r2SCAN meta-GGA gives CuF2LiNaO [P21/m, no. 11] a magnetic moment of 0.00 μB per atom. r2SCAN meta-GGA gives CCr2N [C2/m, no. 12] a formation energy of -0.29 eV per atom. r²SCAN+U gives Li2AlMoO4 [R-3m] a density of 4.90 g/cm³, an energy above competing phases of 122 meV/atom and a states at Fermi level of 0.11 per eV per atom. r2SCAN meta-GGA gives a (010)-oriented surface of ruthenium tungsten rhenium oxide (Ru2WReO8) [Pnn2, no. 34] a work function of 5.77 eV. r2SCAN meta-GGA predicts that titanium zinc silicide (Ti2Zn3Si) [P63/mmc, no. 194] has a formation energy of -0.33 eV per atom. PBEsol+DMFT at 600 K with a fixed double counting, paramagnetic gives hafnium iron gallium silicide (Hf3Fe3Ga2Si) [P-62m, no. 189] (double counting: fixed, bands: pbesol, kelvin: 600) a paramagnet's gap by DMFT of 0.0 eV, a mass enhancement by DMFT of 1.91, an electronic heat capacity coefficient γ by DMFT, per formula unit of 31.0 mJ/(mol K²), a paramagnet's largest lasting local moment along one axis by DMFT of 0.70 μB and a largest instantaneous local moment along one axis by DMFT of 1.89 μB. r²SCAN+U predicts that zinc iron vanadium oxide (ZnFeVO4) [Imma, no. 74] has a bulk modulus of 186 GPa. r²SCAN+U predicts that a (11-20)-oriented surface of lanthanum copper aluminum oxide (La2CuAlO6) [R-3, no. 148] has a surface energy of 1.32 J/m². PBEsol+DMFT at 600 K with a fixed double counting, paramagnetic predicts that Mn3NiSi4 [R3] (double counting: fixed, bands: pbesol, kelvin: 600) has a paramagnet's gap by DMFT of 0.0 eV, a mass enhancement by DMFT of 1.80, an electronic heat capacity coefficient γ by DMFT, per formula unit of 30.9 mJ/(mol K²), a paramagnet's largest lasting local moment along one axis by DMFT of 0.67 μB and a largest instantaneous local moment along one axis by DMFT of 1.98 μB. r2SCAN meta-GGA gives the Nb-Fe compound Nb2Fe [I4/mmm, no. 139] a formation energy of 0.07 eV per atom. r2SCAN meta-GGA predicts that B2Mn6Si [P-6, no. 174] has a magnetic moment of 0.67 μB per atom. r²SCAN+rVV10 predicts that B2Co2O3Se3 [P1, no. 1] has a volume of 14.8 Å³ per atom. r2SCAN meta-GGA predicts that a (001)-oriented surface of Co-Ni-Pt compound Co3Ni4Pt [Amm2, no. 38] has a surface energy of 2.18 J/m². r²SCAN+U gives AlAsFe6O20Ti4 [C2, no. 5] a volume of 12.5 Å³ per atom. PET-MAD, harmonic, on a structure that the potential relaxed and DFT didn't predicts that TiTa3N6 [C2] has a lowest optical phonon at Γ (negative if imaginary) by a learned potential of 84 cm⁻¹, a highest phonon at Γ without the LO shift by a learned potential of 732 cm⁻¹, a lowest phonon among the waves that double the cell (negative if imaginary) by a learned potential of 50 cm⁻¹, a most imaginary phonon (negative, or 0 if there is none) by a learned potential of 0 cm⁻¹, a top of the phonon spectrum by a learned potential of 736 cm⁻¹ and a mean phonon frequency by a learned potential of 352 cm⁻¹. r2SCAN meta-GGA gives TaMoCo4Zn2 [P4/mmm] a largest atomic moment of 1.33 μB, a magnetisation of 0.00 T, a size of the spin polarisation at Fermi level of 0.00 % and a lead of parallel spins over the best other order of -36 meV per magnetic atom. r2SCAN meta-GGA gives divanadium pentoxide [Cmm2, no. 35] (element: Li) a mean binding energy of Li in the voids of 3.23 eV, a mean voltage on filling with Li of 3.23 V, a swelling on filling with Li of 13.2 %, a Li atoms taken up per formula unit of 1 and an energy above rivals once filled with Li of 57 meV per atom. r²SCAN+rVV10 predicts that a (110)-oriented surface of Cr-Mn compound Cr2Mn3 [I4/mmm, no. 139] has a work function of 4.74 eV. r²SCAN+U predicts that Li3FeO4 [P2/c] has a largest atomic moment of 2.56 μB, a magnetisation of 0.00 T and a lead of parallel spins over the best other order of -22 meV per magnetic atom. r2SCAN meta-GGA gives B12H9Mg [P-3m1, no. 164] a density of 1.16 g/cm³, an energy above competing phases of -15 meV/atom and a cohesive energy of 4.68 eV/atom. PBEsol+DMFT at 600 K with a fixed double counting gives FeCo2Sn3 [Cmmm] (double counting: fixed, bands: pbesol, kelvin: 600) a magnetic ions' share of the states at the poorer edge of the gap by DMFT, taken as 0 if there is no gap or a wide band sets it of 0.00 %. r2SCAN meta-GGA gives the (011) surface of Lu2WRu6Sn3 [Immm] a surface energy of 2.01 J/m². r2SCAN meta-GGA predicts that the K-Al-Bi compound KAlBi [C2/m, no. 12] has a formation energy of -0.30 eV per atom. PBEsol+DMFT at 600 K with a fixed double counting predicts that the Ni-Pd-Ag compound Ni2Pd3Ag [P4/mmm, no. 123] (double counting: fixed, kelvin: 600) has a magnetic ions' share of the states at the poorer edge of the gap by DMFT, taken as 0 if there is no gap or a wide band sets it of 0.00 %.